Within DFT (PBEsol), RbKSe5 (Cm) is found to have an electron effective mass of 0.32 m0. Cl2FRb (#123) was studied in vdW-DF3-opt1, where its electron effective mass equals 0.57 m0. Within r2SCAN+D3(BJ), ordered ReS0.5SeTe0.5 (#2) is found to have an electron effective mass of 1.40 m0. Within mBJ, Al5InSSe5 (#8) (remark: doubtful) is found to have an electron effective mass of 0.52 m0.